Simulation summary

Task: estimate the SevenNet-l3i5 (machine-learned potential) result for SnSiO$_{4}$ [P$\bar{4}$2$_{1}$m].
Answer: elastic stiffness coefficient c$_{44}$ 117.5 GPa, Hill-averaged Poisson ratio 0.257, polycrystalline longitudinal sound velocity 8.059 km/s, polycrystalline shear wave velocity 4.610 km/s and Debye temperature from elastic constants 703.7 K

Q: What does SevenNet-l3i5 (machine-learned potential) give for Pb2TiVO6 [P4/mmm]?
A: The elastic stiffness coefficient c$_{44}$ is 78.50 GPa, the Hill-averaged Poisson ratio is 0.314, the polycrystalline longitudinal sound velocity is 5.590 km/s, the polycrystalline shear wave velocity is 2.912 km/s and the Debye temperature from elastic constants is 419.6 K.

Q: What does PET-OMat-S (machine-learned potential) give for YMnAl [P4/nmm]?
A: The elastic stiffness coefficient c$_{44}$ is 20.33 GPa, the Hill-averaged Poisson ratio is 0.294, the polycrystalline longitudinal sound velocity is 4.709 km/s, the polycrystalline shear wave velocity is 2.544 km/s and the Debye temperature from elastic constants is 309.1 K.

Task: estimate the MACE-MPA-0 (machine-learned potential) result for MnSbO$_{3}$ [R3m].
Answer: elastic stiffness coefficient c$_{44}$ 27.74 GPa, Hill-averaged Poisson ratio 0.319, polycrystalline longitudinal sound velocity 4.724 km/s, polycrystalline shear wave velocity 2.434 km/s and Debye temperature from elastic constants 342.8 K

Q: What does PET-MAD-S 1.6 (machine-learned potential) give for Nb$_{2}$Mo$_{2}$CAs$_{3}$ [P3m1]?
A: The elastic stiffness coefficient c$_{44}$ is 158.6 GPa.

Q: What does PET-OMat-S (machine-learned potential) give for V$_{7}$Fe$_{6}$ [R$\bar{3}$m]?
A: The elastic stiffness coefficient c$_{44}$ is 58.93 GPa, the Hill-averaged Poisson ratio is 0.317, the polycrystalline longitudinal sound velocity is 5.977 km/s, the polycrystalline shear wave velocity is 3.097 km/s and the Debye temperature from elastic constants is 448.9 K.

Q: What does PET-OMat-S (machine-learned potential) give for V$_{2}$MoNiSi$_{2}$ [R3m]?
A: The elastic stiffness coefficient c$_{44}$ is 27.16 GPa, the Hill-averaged Poisson ratio is 0.400, the polycrystalline longitudinal sound velocity is 5.781 km/s, the polycrystalline shear wave velocity is 2.356 km/s and the Debye temperature from elastic constants is 328.9 K.

Q: What does EAM (force field) give for NiAg [P$\bar{6}$m2]?
A: The elastic stiffness coefficient c$_{44}$ is 31.64 GPa, the Hill-averaged Poisson ratio is 0.369, the polycrystalline longitudinal sound velocity is 4.281 km/s, the polycrystalline shear wave velocity is 1.952 km/s and the Debye temperature from elastic constants is 268.4 K.